First-principles data

Crystal & Symmetry & System & Method & Result \\
\hline
hexagonal Zr$_3$PtPdNiCd$_3$ & P$\bar{6}$2m & - & r²SCAN & density 9.653 g/cm³; mean nearest-neighbour distance 2.725 Å; cell length a 7.465 Å; cell parameter along the c axis 6.924 Å; ⟨d⟩ from the Cd site to its 12 NNs 3.017 Å \\
In3Ag2Co2Sb3 & P3m1 & -3.6% uniaxial strain along [1-100], other dimensions held & r2SCAN+SOC & density of electronic states g(E) within roughly 0.2 eV on either side of the Fermi level 0.479 states/eV per atom; E$_{strain}$ 10.06 meV/atom; uniaxial stress (tension positive) -4.449 GPa \\